Calculated properties

Task: estimate the LDA result for FeNiS4 (P2/m) (-0.5% uniaxial strain along [100]).
Answer: cell volume per atom 13.4 Å³ per atom

Q: What does WC give for tetragonal Pb2SSe (P4/mmm) (+2% [001] uniaxial strain)?
A: The strain energy is 4.465 meV/atom and the uniaxial stress (tension positive) is 2.513 GPa.

Q: What does LDA give for orthorhombic CoNiCu2 (Pmm2) (+0.5% [001] uniaxial strain)?
A: The net spin moment is 0.50 Bohr magnetons per atom.

Q: What does PET-OMat-S (machine-learned potential) give for tetragonal YCoPb5 (P4/mmm) (remark: without LO-TO splitting)?
A: The highest optical phonon frequency at Γ is 120 cm⁻¹.

Q: What does PBEsol give for monoclinic GeS2O6 (P21/c)?
A: The m_e* is 0.66 m₀.

Q: What does PBE give for Co4In3Al7 (P63/mmc)?
A: The net spin moment is 0.00 Bohr magnetons per atom.

Task: estimate the r²SCAN result for KHgCl3 (Pm-3m) (at 2 GPa).
Answer: unit cell dimension a 5.185 angstrom, mass density 4.121 g/cm³, ⟨d_NN⟩ 2.807 angstrom, minimum distance from Cl to its nearest neighbors 2.593 angstrom, longest center-to-vertex distance in the Cl coordination polyhedron 2.593 angstrom and relative volume variation -5.031 %

Q: What does PBEsol give for rhombohedral GaCdInO4 (R3m) (pressure: 7.5 GPa)?
A: The unit cell dimension a is 3.322 angstrom, the c-axis lattice parameter is 26.77 angstrom, the mass density is 7.030 g/cm³ and the ⟨d_NN⟩ is 2.007 angstrom.

Q: What does PBE+D3(BJ) give for Sb6TeSe5 (P3m1) (on the lattice of Bi6TeSe5)?
A: The ⟨d_NN⟩ is 2.924 angstrom and the average first-shell bond length around the Sb site is 3.002 angstrom.

Q: What does rev-vdW-DF2 give for tetragonal CuAlGeSe4 (I-4) ((100)-plane biaxial strain: -1%)?
A: The computed energy gap is 0.93 eV.
As measured, unstrained CuAlGeSe4 (tetragonal) has a band gap of 2.34 eV.

Q: What does PBEsol give for rhombohedral ScAl3O6 (R-3)?
A: The C33 is 315.1 GPa, the C44 is 82.48 GPa, the VRH Poisson's ratio is 0.243, the longitudinal sound velocity v_l (polycrystalline) is 9.539 km/s, the shear sound speed (polycrystalline) is 5.555 km/s and the Debye temperature from elastic constants is 856.8 K.

Task: estimate the LDA result for monoclinic Bi7As3 (Cm) ((010)-plane biaxial strain: -3%).
Answer: strain energy 14.21 meV/atom and average in-plane stress (tensile positive) -2.597 GPa

Task: estimate the PET-MAD-S 1.6 (machine-learned potential) result for orthorhombic TiVN2 (Pmm2) ((010)-plane biaxial strain: -1%).
Answer: strain energy 4.103 meV/atom and average in-plane stress (tensile positive) -7.165 GPa

Task: estimate the PBE result for Pb2ZrNbO6 (P4/mmm) (-1.5% uniaxial strain along [001]).
Answer: electronic DOS in a window of about ±0.2 eV centered on the Fermi energy 0.369 states/eV per atom and uniaxial stress (tension positive) -3.773 GPa

Q: What does GFN1-xTB (tight binding) give for monoclinic SnSi7C8 (Cm) (remark: doubtful)?
A: The hole effective mass m_h* harmonically averaged over directions is 0.877 m₀.

Q: What does PBEsol give for orthorhombic YGa3N4 (Pmmm)?
A: The cell volume per atom is 10.8 Å³ per atom.